PBEsol ΔSCF on r2SCAN+rVV10 geometries run on pristine monoclinic HfO₂(-111), O atom (in HO2; bonded to O, and to 2 Hf of the surface) of reacted H2O2 (split into HO2 (on Hf) and H (on O)), adsorbate coverage of 0.76 per nm² (remark: its lab check passed, but had no case like this; other products may be lower; less sure, as electrons probably drifted into a level that the hole pulls down) finished: core-level O 1s binding energy (from the vacuum level of the adsorbate-free surface, calibrated to one measured line) = 537.45 eV, core-level O 1s binding-energy shift (relative to the substrate's own line) = 1.80 eV
PBEsol ΔSCF on r2SCAN+rVV10 geometries run on Mo(110)-(2×1)-O (θ = 1/2, 3-fold hollow sites), surface O atom (bonded to 3 Mo, and to Si of the adsorbate; 0.3 Å above the adsorbate-free surface's top heavy atom) beside reacted SiHMe3 (split into C3H9Si (on O) and H (on Mo)), adsorbate coverage of 0.89 per nm² (remark: its lab check passed, but had no case like this; other products may be lower) finished: core-level O 1s binding energy (from the Fermi level, calibrated to one measured line) = 531.57 eV
r2SCAN ΔSCF on r2SCAN+rVV10 geometries run on α-cristobalite SiO₂ (101) with silanol number α_OH = 4.9 nm⁻² (single silanols), surface O atom (bonded to Si, and to Sn of the adsorbate; 0.3 Å below the adsorbate-free surface's top heavy atom) beside the adsorbed product of the step Sn-O-H* + Hf(NMe2)4 → Sn-O-Hf(NMe2)3* + HNMe2 (earlier: SnCl4 binds at O-H and loses Cl as HCl, then H2O replaces the grafted group's Cl with OH, releasing HCl (three times)), adsorbate coverage of 0.61 per nm² (remark: its lab check passed, but had no case like this; the product may have lower forms) finished: core-level O 1s binding energy (from the vacuum level of the adsorbate-free surface, calibrated to one measured line) = 536.79 eV, core-level O 1s binding-energy shift (relative to the substrate's own line) = -1.19 eV, initial-state part of the O 1s shift (relative to the substrate's own line) = -0.57 eV, final-state (screening) part of the O 1s shift (relative to the substrate's own line) = -0.62 eV
PBEsol ΔSCF on r2SCAN+rVV10 geometries run on amorphous Al₂O₃ bearing 7.2 OH groups per square nanometer, O atom (bonded to C, and to Al of the surface) of intact adsorbed MeCHO, adsorbate coverage of 0.90 per nm² (remark: one small patch, and a learned potential made the glass; the surface is metastable, as it has a lower form; at best metastable, as a reacted form is lower; less sure, as electrons probably drifted into a level that the hole pulls down) finished: core-level O 1s binding energy (from the vacuum level of the adsorbate-free surface, calibrated to one measured line) = 538.74 eV, core-level O 1s binding-energy shift (relative to the substrate's own line) = 2.70 eV
PBEsol ΔSCF on r2SCAN+rVV10 geometries run on Ru(0001) with one hcp-bound O atom per four top-layer Ru atoms (2×2 periodicity), O atom (in ClMoO2; bonded to Mo, and to Ru of the surface; one of 2 alike) of reacted MoO2Cl2 (split into ClMoO2 (on O and Ru) and Cl (on Ru)), adsorbate coverage of 0.99 per nm² (remark: its lab check passed, but had no case like this; other products may be lower) finished: core-level O 1s binding energy (from the Fermi level, calibrated to one measured line) = 530.17 eV
HSE06 ΔSCF on r2SCAN+rVV10 geometries run on amorphous InGaZnO₄ bearing 6.9 OH groups per square nanometer (remark: its lab check passed, but had no case like this; one small patch, and a learned potential made the glass; the surface is metastable, as it has a lower form) finished: core-level O 1s binding energy (interior line, about 5 Å deep, from the vacuum level, calibrated to one measured line) = 534.54 eV